Calculated properties

InAg₅La₆ (#65) was studied in DFT (r2SCAN), where its Im ε_inter at ħω = 0.5 eV equals 67, its Im ε_inter at ħω = 0.75 eV equals 38, its Im ε_inter at ħω = 1 eV equals 28, its Im ε_inter at ħω = 1.25 eV equals 24, its Im ε_inter at ħω = 1.5 eV equals 20 and its Im ε_inter at ħω = 2 eV equals 13.
Within DFT (r2SCAN), Ag12Zn2Ga5 (C2/m) is found to have an atomic volume of 17.0 Å^3/atom.